{"compound": "V_O with NH added, near the amorphous HfO2/amorphous SiO2 interface", "system": "1.2 angstroms inside the HfO2 (amorphous) from interface 1", "method": "HSE", "remark": "one site in one model; a nearby site is lower; a lower state of another sort isn't counted; a lower structure may be missing; the passivant doesn't stay bonded at the defect; includes a wider rearrangement of the stack; an unsure charge correction; its depth differs with its charge; not checked against measurements", "E_bind(NH) (relative to the isolated radical, Fermi energy at the VBM of amorphous HfO2, positive if exothermic) [eV]": 10.99}